Simulation summary

A native bismuth interstitial (Biᵢ) in SrBi₂O₆ (P3̄1m) (atomic chemical potentials pinned by the products of host decomposition) was studied in r²SCAN with HSE06 band edges (remark: further charges may be stable), where its defect formation enthalpy with the Fermi energy at midgap equals 0.52 eV.
Within r²SCAN+rVV10 with HSE06 band edges, antimony replacing selenium (Sb_Se) in CsSnSe₃ (P1̄) (Wyckoff 2i, x = 0.19, y = 0.62, z = 0.61, growth conditions giving the defect its lowest formation energy) is found to have a defect formation enthalpy with the Fermi energy at midgap of 1.32 eV.
Within r²SCAN+rVV10 with HSE06 band edges, antimony replacing germanium (Sb_Ge) in LaInGeS₄ (P2₁) (in the growth regime where the defect forms most readily) is found to have a defect formation enthalpy with the Fermi energy at midgap of 1.06 eV.
Within r²SCAN+rVV10 with HSE06 band edges, a native barium interstitial (Baᵢ) in Ba₅Se₄S (Immm) (in the growth regime where the defect forms most readily) (remark: further charges may be stable) is found to have a defect formation enthalpy with the Fermi energy at midgap of 1.14 eV.
A missing gallium atom (v_Ga) in zinc gallate (Imma) (4e (0, 0.25, 0.63), under optimal growth conditions for forming this defect) was studied in r²SCAN with HSE06 band edges, where its defect formation enthalpy with the Fermi energy at midgap equals 4.70 eV.
Within r²SCAN with HSE06 band edges, iron replacing silicon (Fe_Si) in beta-silicon nitride (P6₃/m) (in the growth regime where the defect forms most readily) is found to have a defect formation enthalpy with the Fermi energy at midgap of 1.78 eV.
Within r²SCAN+rVV10 with HSE06 band edges, chromium replacing copper (Cr_Cu) in TlCuThSe₃ (Cmcm) (in the growth regime where the defect forms most readily) is found to have a defect formation enthalpy with the Fermi energy at midgap of 0.99 eV.
Br on S's site in SrS3 (P-421m) (site 4e at 0.18 0.68 0.47, in the growth that favours it most) was studied in r²SCAN with HSE06 band edges, where its defect formation enthalpy with the Fermi energy at midgap equals 1.29 eV.